Computed values

amorphous InGaZnO_x (In/Ga/Zn molar ratio 5/1/6), In atom (bonded to 5 O; 2.61 Å from the defect) at an O vacancy with one H 2.5 Å away (charge -1; as H on metal; the missing O was bonded to 2 In and 2 Zn; the metals nearest to the vacant site are In at 1.6 Å, In at 1.9 Å, In at 2.5 Å, Zn at 2.5 Å and Zn at 2.8 Å) by r2SCAN (remark: such values missed their lab check, which had only other elements; a learned potential made the glass; it may ionize in a larger cell; metals trap two of the electrons, and in HSE06 such forms are almost never as stable as charge +1; includes a lasting rearrangement of the glass) -> C_Q(¹¹⁵In) -162 MHz, asymmetry parameter η of the electric field gradient tensor 0.63
amorphous In-Zn oxide (In:Zn = 5:1), In atom (bonded to 5 O; to 6 O without the defect; 2.26 Å from the defect) at an O vacancy with one H 2.8 Å away (charge -1; as H on metal; the missing O was bonded to 3 In; the metals nearest to the vacant site are In at 1.5 Å, In at 1.9 Å, In at 2.3 Å, In at 2.8 Å and In at 3.4 Å) by HSE06 on r2SCAN geometries (remark: such values missed their lab check, which had only other elements; a learned potential made the glass; metals trap two of the electrons, and in HSE06 such forms are almost never as stable as charge +1) -> C_Q(¹¹⁵In) -145 MHz